DFT results

With r²SCAN, we obtain for HfPd in Cmcm a hafnium 5d occupation number per atom of 2.9, a hafnium 5d band centre (filled states only, Fermi level at zero) of -2.56 eV, a palladium 4d occupation number per atom of 9.1 and a palladium 4d band centre (filled states only, Fermi level at zero) of -4.18 eV.